Simulation summary

ordered W0.5Mo0.5SeTe (space group No. 187), W_Mo⁰ center, pure-element reservoirs, 24-atom supercell by PET-MAD-S 1.6 (machine-learned potential) (remark: doubtful: it includes the strain energy of another functional's geometry) -> formation energy E_f 0.71 eV
RuO2 (space group Pa-3) by PW91 -> density of states within about 0.4 eV of the Fermi energy 0.486 states/eV per atom
InBP2 (space group No. 160), Vac_P⁰ center (4-fold site), pure-element reservoirs, 28-atom supercell by DFT (PBEsol) -> formation energy E_f -0.44 eV
Na2BrCl (space group P4/mmm), (110) surface, 14.4 Å film by PBE+D3 -> theoretical smallest direct gap 4.654 eV
ordered CuAl0.5Ga0.5S2 (space group No. 82), Cu_Al⁰ center, pure-element reservoirs, 32-atom supercell by r²SCAN+rVV10 (remark: doubtful: it includes the strain energy of another functional's geometry) -> formation energy E_f 2.64 eV
geikielite (MgTiO3) (space group R-3), (11-20) surface, 7.6 Å film by rigid-ion Morse (force field) -> surface energy 1.75 J/m²
Be2MgZn2O5 (space group Cm) by MACE-MPA-0+D3(BJ) (machine-learned potential) -> formation enthalpy -2.27 eV per atom
(10-10)-oriented InAlO3 surface (space group No. 194), 5.6 Å thick film by PBEsol+D3 (remark: doubtful: it includes the strain energy of another functional's geometry) -> surface energy 1.28 J/m²
ordered Sn0.2Ge0.8Se0.4Te0.6 (space group No. 8), As_Se center (site 2 of 2), 1 out of 6 by DFT (PBE) -> theoretical ε(lowest unoccupied) − ε(highest occupied) 0.000 eV, theoretical largest Eg near the Fermi energy 0.227 eV
ordered Sn0.5Ge0.5Se (space group No. 11), nanosheet, 2 layers thick by SCAN -> ionization potential 4.90 eV
In2BiTe3 (space group No. 164) by MACE-MPA-0 (machine-learned potential) -> formation enthalpy -0.29 eV per atom
MgAl2H8 (space group No. 164), nanosheet, thickness 1 layer by HSEsol -> theoretical smallest direct gap 6.046 eV
(010)-oriented ordered Ga0.4Al0.6P0.8As0.2 surface (space group No. 8), 5.8 Å thick film by revPBE -> ionization potential 5.35 eV
Hf2Ti6CN7 (space group I4/mmm), Pb substituting for Ti (next to 1 C and 5 N), 1 in 12 by DFT (PBEsol) -> energy of substitution 8.63 eV
CdZn4S4Te (space group Cm) by PBEsol0 -> theoretical VBM–CBM gap 1.73 eV
(110)-oriented Na2HgSn surface (space group No. 216), 5.1 Å thick film by DFT (PBE) (remark: doubtful) -> density of states within about 0.2 eV of the Fermi energy 0.168 states/eV per atom
InAl5 (space group No. 12) by DFT-LDA -> density of states within about 0.2 eV of the Fermi energy 0.417 states/eV per atom
IrCu3Al5 (space group No. 44) by DFT (PBEsol) (remark: doubtful: the k-mesh, or the interpolation on it, may be too coarse) -> density of states within about 0.2 eV of the Fermi energy 0.347 states/eV per atom
GeSb2Se2Te2 (space group No. 160), nanosheet, 2 layers thick by SCAN (remark: doubtful) -> E_vac − E_CBM 5.71 eV
Pb4Zn2SeTe5 (space group Pm), P substituting for Te (site 4 of 5), 20% P by DFT-LDA (remark: doubtful) -> net magnetic moment of the simulation cell (spin only) 0.000 μ_B, maximum site-projected spin moment 0.000 μ_B
(11-20)-oriented ordered Mg0.5Zn0.5O surface (space group No. 156), 8.2 Å thick film by HSE06@PBE -> ionization potential 7.23 eV
WHfSe2Te2 (space group No. 187), Sb_Te center, 1 out of 8 by PBE+D3(BJ) -> density of states within about 0.4 eV of the Fermi energy 0.439 states/eV per atom
2H-SnS2, nanosheet, 3 layers thick by DFT-LDA -> ionization potential 6.68 eV; vs observed: SnS2 (P-3m1): ionisation energy 6.44 eV (single crystal, 300 K, slight surface contamination, possible band bending, XPS)
alpha-quartz GeO2 (space group No. 152), Vac_Ge⁰ center, 27-atom host supercell by DFT (PBEsol) -> average outward relaxation of the first-neighbor shell around the defect -0.207 Å, largest displacement of a host atom 0.624 Å